Calculated properties

Compound & Symmetry & Case & Method & Remark & Result \\
\hline
gas-phase dissociation HiPr-amd → (CH3)2CHNHC(CH3)NC(CH3)2 + H & - & parent molecule: N,N'-diisopropylacetamidine & B2GP-PLYP-D3(BJ)//ωB97X-D3(BJ) & not checked against measurements & D_0 3.70 eV \\
single gas-phase pair of neutral Ni and As atoms & - & lowest electronic state found, unrestricted calculation & scalar-relativistic r2SCAN & - & number of excess majority-spin electrons at a distance of 2 Å 3 \\
dissociation of Ta(NH$_2$)F$_3$* into Ta(NH$_2$)F$_2$* and F* on N-terminated ε-TaN(10$\bar{1}$1) & - & - & rev-vdW-DF2 & this method missed its lab check & E$_a$ from the adsorbed reactant 0.63 eV \\
SiH$_2$ adsorbate on the clean (111) surface of rhodium & - & adsorbed as the whole molecule, 1.01 per square nanometre & r2SCAN+rVV10 & partly dissociated, with a bond stretched by over 18%; at best metastable, as a reacted form is lower in r2SCAN+rVV10 & deformation energy of the surface 0.21 eV; E(adsorbate in adsorbed geometry) − E(relaxed free adsorbate) 0.98 eV; interaction term of the adsorption energy, with adsorbate and surface in their deformed geometries -5.98 eV; nonlocal vdW term of the adsorption energy -0.27 eV; change in vibrational zero-point energy (ZPE) due to adsorption 0.05 eV; highest-frequency harmonic mode of the adsorbate 1725 1/cm \\
clean W(110) vs. amorphous SiO$_2$ with 4.1 OH/nm² & - & initial uptake of (cyclopentadienyl)tris(dimethylamido)hafnium after the inhibitor aniline (100 Pa; a full layer wherever it stays), precursor gas at 10 Pa & transition-state theory on r2SCAN+rVV10 (no better than guessing on published processes) & this method missed its lab check on sticking probabilities; first steps on ideal surfaces, not a film's selectivity; one patch of a glass that a learned potential made; the slab has a lower form; this approach missed its lab check on selectivity; uptake on W(110) is rough & base-10 logarithm of the uptake rate on W(110) relative to SiO$_2$ at 150 °C -3.9; base-10 logarithm of the uptake rate on W(110) relative to SiO$_2$ at 250 °C -5.3; base-10 logarithm of the uptake rate on W(110) relative to SiO$_2$ at 350 °C -6.2 \\
monoclinic (P21/c) HfO2 with Ca on 3.12% of the cation sites and compensating vacancies on 1.56% of the O sites & - & clamped to the polar phase's (111) plane at +1% biaxial strain, in its own lowest orientation, one quasi-random Hf31CaO63 cell & LDA & not checked against measurements & ΔE vs. polar Pca21 film 26.9 meV per formula unit \\
F-bearing a-Al$_2$O$_3$ + 5.4 HF(ads)/nm² in a rearranged geometry & - & 1.11 nm^2 surface supercell & HSE06//r2SCAN+rVV10 & a rebuilt layer, which a real surface needn't reach; one patch of a glass that a learned potential made & shift of the vacuum level from the unmodified surface, relative to the potential deep in the slab -0.81 eV \\
freestanding (111)-oriented HfO$_2$ thin film 5 cation layers thick, cut from the ferroelectric orthorhombic Pca2_1 phase & - & polar c axis, 45 Å² surface cell with 4 H$_2$O adsorbed per face and 1 H⁺ moved from the P+ face to the P− face & r2SCAN+rVV10 & not checked against measurements & cation-plane spacing d(1–2), numbered inwards from the face at the positive end of the polarisation 2.943 angstrom; cation-plane spacing d(2–3), numbered inwards from the face at the positive end of the polarisation 2.940 angstrom; cation-plane spacing d(3–4), numbered inwards from the face at the positive end of the polarisation 2.938 angstrom; cation-plane spacing d(4–5), numbered inwards from the face at the positive end of the polarisation 2.930 angstrom \\
transition state of the gas-phase reaction Hf(N(CH3)2)4 + SiH3NHSiH3 → Hf(N(SiH3)2)(N(CH3)2)3 + HN(CH3)2 & - & singlet path; second reactant: a molecular model of an imide bridge; surface modeled: silicon nitride & ωB97X-D3(BJ) & - & imaginary-mode wavenumber (magnitude) 1007 1/cm; sum of Hirshfeld atomic charges Σq over the fragment from reactant 1 0.11 e \\
surface step NH$_2$* + O* ⟶ NH* + OH* on tetragonal WSi$_2$(112) terminated by Si & - & - & harmonic transition-state theory on RPBE//rev-vdW-DF2 & - & lg(k$_{rev}$/s⁻¹) at 300 °C, site-normalised, unit coverages 3.6 \\
scandium monosilicide & Cmcm, no. 63 & (021)-oriented surface, outer planes as cut: Si/Sc/Sc/Si at depths of 0.0/1.1/1.3/2.4 Å, axes: 4.0 × 9.9 × 3.7 Å & optB88-vdW//rev-vdW-DF2 & not checked against measurements & E$_{surf}$ 1.8 J/m² \\
Mg-Zr co-doped wurtzite AlN with 12.5% Mg and 12.5% Zr on the cation sites & - & zero external stress, random alloy modelled by one Al$_{36}$Mg$_6$Zr$_6$N$_{48}$ SQS & r2SCAN & the same calculation in HSE06 missed its lab check & theoretical band-gap energy (counting any defect levels) 2.2 eV \\
MoOCl4 adsorbed on Mo(110) precovered with 10.7 NH per nm² & - & 1.12 nm² cell & r2SCAN+rVV10//rev-vdW-DF2 & the same calculation in rev-vdW-DF2 missed its lab check on clean surfaces; the layer rearranges into a higher form than its reference, and a lower one may exist; an adsorbed state may be short-lived; it may split as it lands & change in E$_{ads}$ with respect to the pristine surface (positive = less strongly bound) 2.75 eV \\
polar orthorhombic (Pca21) ZrO2 with N on 1.56% of the anion sites and F on 1.56% of the anion sites & - & relaxed lattice, Zr$_{32}$O$_{62}$NF simulation cell & r2SCAN+rVV10 & not checked against measurements & a-axis lattice parameter 5.271 angstrom; lattice parameter b 5.065 angstrom; c-axis lattice parameter 5.091 angstrom \\
first intermediate in the aqueous cleavage of the Si-Si bond of Si(OH)F-Si on an edge of a ten-atom cage cut from silicon and capped with H, as on a (100) face (a cluster model of silicon) by F⁻ & - & 3 further explicit waters, etchant at 1 mol/L, associative path; at this point: adduct & B3LYP-D4/C-PCM & - & internuclear distance of the scissile Si–Si bond to the leaving group 2.362 angstrom \\
hydrogenated amorphous silicon carbon nitride (SiCN:H) with 21 at.% H (model composition Si$_{46}$N$_{32}$C$_{26}$H$_{28}$) & - & reaction Si-C + NH3 → Si-NH2 + H-C of one molecule with one Si-C bond, at one 1.91 Å Si–C linkage selected for a low-energy final state, target Si bonded to 2 N and 2 C, leaving C to 1 H and 3 Si, with Si–C–X angles of 84°, 114° and 122° & r2SCAN+rVV10 & this method missed its lab check on reaction energies; the glass is a bond-switching model; this glass's gap and easiest reactions may be those of defects & net reaction energy E$_{rxn}$ (reference: molecule in vacuum and empty glass matrix, negative values favorable) -1.09 eV \\